Simulation summary

With harmonic transition-state theory on RPBE//rev-vdW-DF2, we obtain for the reaction NH3* → NH2* + H* on Mo(110) precovered with 1.8 CH2CHCHCH2 per nm² (1.12 nm² cell) (remark: the layer has a lower arrangement that the search missed) a log10 k$_{fwd}$ (s⁻¹) at 200 °C of 5.3, a log10 k$_{fwd}$ (s⁻¹) at 300 °C of 6.5, a log10 k$_{fwd}$ (s⁻¹) at 400 °C of 7.4 and a log₁₀(k_−1/s⁻¹), reverse step, per site with θ = 1 for each reacting adsorbate, T = 300 °C of -1.4.
Calculations on the gas-phase dissociative electron attachment e⁻ + CoCp(CO)(CNMe) → CoCp(CO) + CNMe⁻ (as loosely held pieces) (CNMe: methyl isocyanide) with B2GP-PLYP-D3(BJ)//ωB97X-D3(BJ) (remark: not checked against measurements; the double hybrid and the other functionals disagree) yield a thermodynamic threshold (T = 0 K) of 2.66 eV.
Calculations on Al-substituting S at the [001] symmetric tilt Σ5 (310) grain boundary in CsCl-type IrAl (replacing the least crowded aluminum atom, one solute atom for every 0.85 nm²) with DFT-r2SCAN (remark: not checked against measurements) yield an energy change on moving the solute from a substitutional site in bulk IrAl to the segregation site of -1.93 eV.
Calculations on a C atom (in C6H18HfN3; bonded to 3 H and N; one of 6 alike) of the adsorbed product of the step O-H* + Hf(NMe2)4 → O-Hf(NMe2)3* + HNMe2 on OH-terminated m-ZrO$_2$(001) (7.5 bridging OH nm⁻²) (adsorbate coverage of 0.93 per nm²) with r2SCAN ΔSCF on r2SCAN+rVV10 geometries (remark: not checked against measurements; the product may have lower forms) yield a C 1s core-level shift (CLS) vs. C bonded to 3 H and N in gas-phase TDMAH, averaged over 8 such atoms of -0.59 eV, a C 1s ΔE$_i$, initial-state part, relative to C bonded to 3 H and N in gaseous Hf(NMe2)4, averaged over 8 such atoms of 0.35 eV and a screening contribution to the C 1s CLS relative to gas-phase TDMAHf (C bonded to 3 H and N, averaged over 8 such atoms) of -0.94 eV.
Calculations on the aqueous-phase hydrolysis of the In-P linkage by water in the In(OH)$_2$(H$_2$O)-PH$_2$ cluster representing InP (4 extra explicit H2O, pure water, hydrolysis reaction) with ωB97M-V/C-PCM//B3LYP-D4 (remark: this method missed its lab check; includes the metal's uptake of water; the metal may hold too few waters) yield a G(reactant complex) − G(separated reactants) at 25 °C of -23.7 kJ/mol and a G$_{rel}$ of the intermediate (bond retained, no new ligand but H₂O on the metal, T = 25 °C, isolated reactants as zero) of 14.9 kJ/mol.
With LDA on r2SCAN+rVV10 geometries, we obtain for a shorted capacitor of wurtzite Al0.67Sc0.33N (0001) on Pt(111) and under Zr-ended ZrN(111) (8 cation planes thick, ordered alloy with zigzag chains of the rarer cation, fcc Pt and rock-salt ZrN strained to fit the film, abrupt single-domain model) (remark: not checked against measurements) an energy per unit area for upward polarization relative to downward of 1.89 J/m2.
Calculations on the bimolecular oxidative-addition reaction between RhCl(CO)(g) and PH$_3$(g) producing RhH(PH$_2$)Cl(CO)(g) with ωB97M-V//ωB97X-D3(BJ) (remark: this method missed its lab check on activation energies) yield a ΔH‡ (298 K, triplet path, vs. separated reactants) of 14.7 kJ/mol.
With r2SCAN+rVV10 on rescaled r2SCAN geometries, we obtain for chlorine at an interstitial site (Cl$_{\mathrm{i}}$) in Ta$_2$AlC (P6$_3$/mmc, #194) (Cl incorporated from HCl with loss of H$_2$, at its preferred site coordinated to 2 Ta and 3 Al) (remark: not checked against measurements) a solution energy without ZPE correction of 2.93 eV and a solution energy with zero-point vibrational energy (ZPVE) evaluated at the r2SCAN level of 2.94 eV.